DFT results

Formula  Symmetry  System  Functional  Result
Cd$_{3}$PbS$_{3}$Se  #160  -  DFT-PBEsol  orientationally averaged effective hole mass (harmonic average) 0.400 m0
Fe$_{5}$Ga$_{2}$Sn  #139  -  DFT (r2SCAN)  near-Fermi-level density of states (DOS, window half-width ≈ 0.2 eV) 0.661 states/eV per atom; spin polarization P close to the Fermi level -50.13 %; maximum site-projected spin moment 2.785 Bohr magnetons
GeLa$_{4}$P$_{2}$Se  #2  -  PET-OMat-S (machine-learned potential)  average volume per atom 28.7 Å³ per atom
BaRh3Sn2  P6/mmm  -2% biaxial strain in the (11-20) plane  DFT-PBEsol  ⟨σ$_{∥}$⟩ (tension positive) -5.311 GPa